First-principles data

BaZn2Bi2 [I4/mmm, No. 139], uniaxial strain ∥ [110]: +1.5%, transverse dimensions constant by r²SCAN (remark: doubtful) → energy relative to the unstrained structure 0.974 meV atom⁻¹
BaRh3Zn2 [P6/mmm, No. 191], -2.4% biaxial strain parallel to (0001) by GGA-PBEsol → energy relative to the unstrained structure 15.29 meV atom⁻¹, average in-plane normal stress (+ tensile, − compressive) -5.715 GPa
ordered ZnS0.5Se0.5 [Cm, No. 8], +1% axial strain in the [100] direction by MACE-MPA-0 (machine-learned potential) → energy relative to the unstrained structure 0.564 meV atom⁻¹, axial stress under uniaxial loading (tensile positive) 0.821 GPa
Pb3Sn3S4Se2 [P3m1, No. 156], -1% axial strain in the [11-20] direction by r²SCAN (remark: doubtful: the cells may differ in a second way, such as a distortion that only some of them made, so their differences needn't come from the stated change) → energy relative to the unstrained structure -0.891 meV atom⁻¹
Ru2Hf2C3 [C2/m], +2.25% uniaxial strain along [001], other dimensions held by SevenNet-l3i5 (machine-learned potential) → energy relative to the unstrained structure 4.864 meV atom⁻¹, axial stress under uniaxial loading (tensile positive) 5.245 GPa
Re3Ir [Pm-3m, No. 221], +1% biaxial strain parallel to (001) by PET-OMat-S (machine-learned potential) → energy relative to the unstrained structure 4.199 meV atom⁻¹, average in-plane normal stress (+ tensile, − compressive) 4.542 GPa
BeCd5Te6 [P3m1, No. 156], -2.4% biaxial strain parallel to (11-20) by PET-MAD-S 1.6 (machine-learned potential) → energy relative to the unstrained structure 6.723 meV atom⁻¹, average in-plane normal stress (+ tensile, − compressive) -1.374 GPa
Ir7RhNi2 [P3m1, No. 156], -3% axial strain in the [0001] direction by MACE-MPA-0 (machine-learned potential) → energy relative to the unstrained structure 13.80 meV atom⁻¹, axial stress under uniaxial loading (tensile positive) -10.84 GPa